compound & symmetry & system & functional & remark & result \\
\hline
AgP$_2$VS$_6$ & - & neutral P$_{\mathrm{S}}$ (site 3 of 3) in a sheet, supercell of 20 atoms & PBEsol & not the ground state & N(E) within ~0.4 eV of E$_F$ 0.337 states/eV per atom; near-E$_F$ spin polarization 29.75 %; cell spin magnetic moment 2.952 Bohr magnetons; maximum local spin moment 1.277 Bohr magnetons \\
Sr$_4$NiPt$_{11}$Ga$_{16}$ & I4mm, No. 107 & - & PBEsol & - & N(E) within ~0.4 eV of E$_F$ 0.433 states/eV per atom \\
MgMnRh$_2$ & P4/mmm, No. 123 & neutral Va$_{\mathrm{Mn}}$, supercell of 32 atoms & PBEsol & - & N(E) within ~0.4 eV of E$_F$ 0.698 states/eV per atom; near-E$_F$ spin polarization 3.97 %; cell spin magnetic moment 4.076 Bohr magnetons; maximum local spin moment 3.420 Bohr magnetons \\
γ-titanium aluminide & P4/mmm, No. 123 & Pb$_{\mathrm{Ti}}$, substituted fraction x = 1/16 & AM05 & - & N(E) within ~0.4 eV of E$_F$ 0.837 states/eV per atom \\
alpha-Ta2C & P-3m1 & Ga substituting for Ta, 1 in 18 & r²SCAN+rVV10 & - & N(E) within ~0.4 eV of E$_F$ 0.259 states/eV per atom \\
Sr$_2$Mg$_3$GaSn$_4$ & P$\bar{4}$m2, No. 115 & neutral B$_{\mathrm{i}}$, supercell of 30 atoms & BEEF-vdW & - & N(E) within ~0.4 eV of E$_F$ 0.318 states/eV per atom \\
Y$_4$CuIn & P2$_1$/m, No. 11 & Sr$_{\mathrm{Y}}$ (12-fold site), substituted fraction x = 1/16 & rev-vdW-DF2 & - & N(E) within ~0.4 eV of E$_F$ 1.066 states/eV per atom \\
AuSnSb & F$\bar{4}$3m, No. 216 & Bi$_{\mathrm{Sb}}$, substituted fraction x = 1/8 & HSE12s & - & N(E) within ~0.4 eV of E$_F$ 0.315 states/eV per atom \\